Calculated properties

lead diselenide (PbSe2) in I4/mcm, No. 140 (face: (0 0 1), rich: Se) was studied in r²SCAN+rVV10, where its E_surf of the energetically preferred (001) termination in the Se-rich limit equals 0.45 J/m².